Compound & Symmetry & Case & Functional & Largest shift of a host atom [Å] \\
\hline
hexagonal LaCl$_{3}$ & #176 & neutral interstitial O ($\mathrm{O_{i}}$), 24-site supercell & DFT (r2SCAN) & 0.814 \\
Rh$_{2}$CuSe$_{4}$ & #141 & neutral Se self-interstitial ($\mathrm{Se_{i}}$), 28-site supercell & DFT-PBEsol & 1.316 \\
VNa$_{3}$O$_{4}$ & #121 & neutral interstitial H ($\mathrm{H_{i}}$), (001)-oriented, in-plane biaxial strain of +2.4%, supercell size 32 atoms & DFT-PBEsol & 0.449 \\
chalcopyrite MgSiAs2 & I-42d & neutral Li interstitial, 32-atom cell & DFT-PBE & 0.189 \\
Ni$_{2}$YB$_{2}$C & #139 & neutral B self-interstitial ($\mathrm{B_{i}}$), 30-site supercell & DFT-PBEsol & 0.175 \\
TiZrHfN$_{3}$ & #156 & neutral N self-interstitial ($\mathrm{N_{i}}$), (0001)-oriented, in-plane biaxial strain of +1.5%, supercell size 24 atoms & DFT-PBEsol & 0.655 \\
face-centered cubic Pt & - & neutral interstitial H ($\mathrm{H_{i}}$), 27-site supercell & DFT (r2SCAN) & 0.034 \\
FeNi3B4 & Pm & neutral O interstitial, 32-atom cell & DFT-PBEsol & 0.389 \\
zinc-blende GaN & F-43m & neutral H interstitial, 32-atom cell & DFT-PBE & 0.200 \\
HfSnSi2O8 & Cmm2 & neutral H interstitial, 24-atom cell & DFT-PBE & 0.262 \\
Ga$_{3}$AsSb$_{2}$ & #156 & neutral interstitial Cu ($\mathrm{Cu_{i}}$), 24-site supercell & DFT-PBE & 0.203 \\
NbMoS4 & Pmma & neutral F interstitial, 24-atom cell & PBE+D3(BJ) & 0.139 \\
4H-Ge & #194 & neutral Ge self-interstitial ($\mathrm{Ge_{i}}$), 32-site supercell & DFT-PBE & 0.167 \\
Cd$_{5}$MgS$_{3}$Se$_{3}$ & #156 & neutral interstitial H ($\mathrm{H_{i}}$), 36-site supercell & DFT-PBE & 0.614 \\
Al$_{6}$GaAs$_{5}$Sb$_{2}$ & #8 & neutral interstitial Cu ($\mathrm{Cu_{i}}$), 42-site supercell & DFT-PBEsol & 0.117 \\
BaTiO3 & Pm & neutral Li interstitial, 30-atom cell & DFT-PBEsol & 0.377 \\
Al$_{5}$InAs$_{6}$ & #8 & neutral interstitial O ($\mathrm{O_{i}}$), 36-site supercell & DFT-PBEsol & 0.563 \\
ScAlN2 & R3m & neutral Al interstitial, 28-atom cell & DFT (r2SCAN) & 0.264 \\
In3Al2P4As & Cm & neutral P interstitial, 30-atom cell & DFT (r2SCAN) & 0.779 \\
Al$_{2}$Hf$_{5}$C$_{3}$ & #166 & neutral Hf self-interstitial ($\mathrm{Hf_{i}}$), 30-site supercell & DFT-PBE & 2.545 \\
rock-salt VC & Fm-3m & neutral O interstitial, 32-atom cell & DFT-PBEsol & 0.417 \\
L12 AuAg$_{3}$ & #221 & neutral interstitial B ($\mathrm{B_{i}}$), 32-site supercell & DFT-PBE & 0.141 \\
In3Al2P4Sb & P1 & neutral Al interstitial, 30-atom cell & DFT-PBEsol & 0.818 \\
GeSi$_{2}$C$_{2}$Sn & #156 & neutral vacant C site ($\mathrm{Va_{C}}$) (next to 1 Si), 24-site supercell & DFT-PBE & 0.112 \\